H-covered Si(001)-2×1, band of the twist of GeH2 bonded to two Si (mixed with the wag of GeH2 bonded to two Si; one mode per cell) at the reacting site before the step H* + H* → H2(g) (with one atom from each of two neighbouring top atoms that aren't dimerised (SiH-H and GeH-H); each site atom also has an outer H), 2.4 nm² cell
functional: r2SCAN+rVV10
remark: not checked against measurements; this method's intensities are noisy on Si and Ge, and weak ones by twofold or more
infrared intensity per cell for polarization perpendicular to the surface: 0.1 km/mol

(101) surface of α-cristobalite SiO2 with 4.9 Q³ silanols/nm², band of the skeletal bend at CH bonded to two C and Hf (mixed with the bend of CH bonded to two C and Hf; skeletal bend at Hf bonded to five C, two N and O; the higher in wavenumber of 2 such; 2 modes per cell) at the reacting site after the step O-H* + HfCp(NMe2)3 → O-Hf(C5H5)(NMe2)2* + HNMe2, simulation cell of 1.6 nm²
functional: r2SCAN+rVV10
remark: not checked against measurements; the product may have lower forms
infrared intensity per cell for polarization perpendicular to the surface: 0.6 km/mol

β-Si3N4(0001) with surface densities of 6.0 nm⁻² for NH2 and 6.0 nm⁻² for NH, band of the antisymmetric C-H stretch of CH3 bonded to N (the lower in wavenumber of 2 such; 3 modes per cell) at the reacting site after the step N-H* + Hf(NMe2)4 → N-Hf(NMe2)3* + HNMe2, simulation cell of 1.5 nm²
functional: r2SCAN+rVV10
remark: not checked against measurements; the product may have lower forms
infrared intensity per cell for polarization perpendicular to the surface: 21 km/mol

OH-covered monoclinic HfO2(-111) (2.3 terminal OH nm⁻², 2.3 bridging OH nm⁻², 2.3 H2O nm⁻²), band of the torsion of OH2 bonded to Hf (3 modes per cell), simulation cell of 1.3 nm²
functional: rev-vdW-DF2
remark: not checked against measurements
infrared intensity per cell for polarization perpendicular to the surface: 24 km/mol

OH-terminated α-Al2O3(0001) with 15.3 bridging OH nm⁻², band of the antisymmetric Mo-F stretch of F bonded to Mo (mixed with the skeletal bend at Al bonded to six O; one mode per cell) at the reacting site after the step O-H* + O-MoF5* → (O)2MoF4* + HF (earlier: MoF6 binds at O-H and loses F as HF), simulation cell of 1.4 nm²
functional: PBEsol
remark: not checked against measurements; the product may have lower forms; less sure, as it couples to atoms that were held; rough, from few k-points
IR intensity per cell summed over both in-plane directions: 50 km/mol

H-covered Ge(001)-2×1, with its top layer of Si, band of the Si-H stretch of SiH bonded to two Ge (one mode per cell) at the reacting site after the step H* + H* → H2(g) (with both atoms from the first of two neighbouring top atoms that aren't dimerised (SiH-H and SiH-H); each site atom also has an outer H), 2.6 nm² cell
functional: rev-vdW-DF2
remark: not checked against measurements; the product may have lower forms
infrared intensity per cell for polarization perpendicular to the surface: 17 km/mol